Q: What does PET-MAD-S 1.6 (machine-learned potential) give for orthorhombic Sr2Si (ε_biax = -1.5% in the (010) plane)?
A: The energy relative to the unstrained cell is 2.746 meV/atom and the mean in-plane stress, positive in tension is -0.872 GPa.

Q: What does PET-OMat-S+D3(BJ) (machine-learned potential) give for wurtzite ZnTe (P63mc) (-3% uniaxial strain along [0001])?
A: The energy relative to the unstrained cell is 7.421 meV/atom and the uniaxial stress, positive in tension is -2.800 GPa.

Task: estimate the DFT-PBEsol result for Ir2P (Fm-3m).
Answer: formation energy -0.4 eV per atom

Q: What does Stillinger-Weber (force field) give for cubic Hg4SeS3 (P-43m)?
A: The longitudinal speed of sound in a polycrystal is 3.459 km/s, the transverse speed of sound in a polycrystal is 1.700 km/s and the elastic Debye temperature is 192.2 K.

Q: What does DFT-PBE give for β-PbO2 (P4_2/mnm)?
A: The elastic constant C44 is 39.51 GPa and the Poisson's ratio (Hill average) is 0.331.

Task: estimate the DFT-PBEsol result for orthorhombic Zr3NbN4 (Cmmm) (remark: without LO-TO splitting).
Answer: highest zone-center phonon frequency 541 cm⁻¹

Task: estimate the DFT-PBE result for Sn2GeC (P3m1) (remark: doubtful: it includes the strain energy of another functional's geometry).
Answer: formation energy 0.7 eV per atom

Task: estimate the DFT-r2SCAN result for tetragonal Co3TeF12 (I4/mmm).
Answer: largest spin moment on one atom 3.170 μB

Task: estimate the DFT-r2SCAN result for TaNb2PO10 (Pm).
Answer: density 5.064 g/cm³, mean distance to the nearest neighbour 1.756 Å, lattice constant a 4.034 Å, lattice constant b 3.753 Å, lattice constant c 12.08 Å and β of the conventional cell 90.65 °

Task: estimate the MACE-MPA-0 (machine-learned potential) result for orthorhombic Nb2WMo (Pmm2) (ε_biax = -1% in the (001) plane).
Answer: volume 17 Å³ per atom

Q: What does DFT-PBEsol give for cubic Ru3Sb (Pm-3m) (at the lattice parameters of Ni3Sb)?
A: The theoretical band gap is 0.0 eV.

Task: estimate the DFT-PBEsol result for monoclinic GeSi2N4 (P2_1/m) (ε_biax = +2% in the (001) plane).
Answer: theoretical band gap 3.6 eV